DFT results

Calculations on Ba3PbHfO6 [R-3c] with r2SCAN yield a net moment of 0.00 μB per atom.
With HSE06, we obtain for KNa5O3 [Imm2] an energy of formation of -1.12 eV per atom.